First-principles data

## InAlSe<sub>3</sub> in C2/m, +4.5% uniaxial strain along [100]
PBEsol results
total energy per atom referenced to zero strain: 5.425 meV/atom
uniaxial normal stress (compression negative): 1.663 GPa